Q: What does r2SCAN give for AgAuGa2Te4 (I-4)?
A: The density is 6.53 g/cm³, the energy above competing phases is 16 meV/atom and the cohesive energy is 2.93 eV/atom.

Q: What does r2SCAN+rVV10 give for InZnCdOF5 (P21/c, #14)?
A: The bulk modulus is 71 GPa.

Q: What does phonons alone in r2SCAN, at 300 K give for Al6Zn2Co (I4/mmm, #139) (spin-orbit: if heavy)?
A: The phonon-limited resistivity at 300 K in r2SCAN, with any correction for spin-orbit coupling is 9.74 μΩ cm and the mean free path of electrons at 300 K in r2SCAN, with any correction for spin-orbit coupling is 12.3 nm.

Task: estimate the HSEsol result for Ca3MgTa2N6 (C2/m).
Answer: formation energy -1.4 eV per atom